DFT results

Ag₃NbS₂TeSe (space group Cm, #8) (biaxially strained by +1% in the (001) plane) was studied in SevenNet-0 (machine-learned potential), where its atomic volume equals 30.3 A^3/atom.
Within BEEF-vdW, Ba₂Pt₃Ga (space group Pmm2, #25) is found to have a ΔH_f of -0.81 eV atom⁻¹.
TaPt (space group P4/nmm, #129) was studied in HSE06, where its atomic volume equals 16.6 A^3/atom.
nickel diantimonide (space group Fm-3m, #225) was studied in HSEsol, where its near-Fermi-level density of states (DOS, window half-width ≈ 0.2 eV) equals 0.202 states/eV per atom and its ⟨v_F⟩ equals 6.694 10⁵ m/s.
Within r²SCAN+D4, RbIO3 (space group R3m) (remark: without LO-TO splitting) is found to have a highest Γ-point phonon frequency of 752 cm-1.
KIF₂ (space group P6₃/mmc, #194) was studied in r2SCAN, where its lowest ω_opt(Γ) (< 0 if imaginary) equals -33.43 cm-1.
Within EAM (force field), PdPtAuCu2 (space group Cm) (at 2.5 GPa) is found to have a lowest ω_opt(Γ) (< 0 if imaginary) of 95.51 cm-1.
Within HSE06, Y₃PtZn₂ (space group P4/mmm, #123) is found to have a near-Fermi-level density of states (DOS, window half-width ≈ 0.2 eV) of 0.501 states/eV per atom, a Hill-averaged shear modulus G_H of 38.97 GPa, a modulus of elasticity (Hill average) of 99.76 GPa, an elastic constant C11 of 118.6 GPa, an elastic constant C12 of 59.27 GPa and an elastic constant C13 of 54.32 GPa.
HfZrSi (space group P6₃/mmc, #194) was studied in r2SCAN, where its room-temperature resistivity equals 33.8 micro-ohm cm.
Within LDA, Sc₂MnRu₃Si₄ (space group C222, #21) is found to have a near-Fermi-level density of states (DOS, window half-width ≈ 0.4 eV) of 0.675 states/eV per atom, a spin polarisation near the Fermi level of -14.05 % and a maximum local spin moment of 2.116 Bohr magnetons.
Within PBEsol, ordered Cd₀.₅Zn₀.₅SiSb₁.₅P₀.₅ (space group P1, #1) is found to have a bulk modulus K of 60 GPa.
Mn3Co5RuBi3 (space group Imm2) was studied in MACE-MPA-0 (machine-learned potential), where its bulk modulus K equals 152 GPa.